Calculated properties

compound & space group & method & result \\
\hline
CsBiHgCl6 & P312 & r2SCAN+rVV10 & effective mass of holes in the a–b plane 36 m0; effective mass of holes in the c direction 22 m0 \\
KYSiS$_4$ & P2$_1$ & r²SCAN & average K Bader charge 0.86 e; average Y Bader charge 2.06 e; average Si Bader charge 2.72 e; average S Bader charge -1.41 e \\
Ti5Pt4Ga & P4/mmm & r²SCAN & mean Bader basin volume V$_{Bader}$ of Ti 10.2 Å³; mean Bader basin volume V$_{Bader}$ of Pt 21.0 Å³; mean Bader basin volume V$_{Bader}$ of Ga 19.7 Å³ \\
Ni2IrSi & Fmmm & r²SCAN & volume per atom 11.7 Å³/atom \\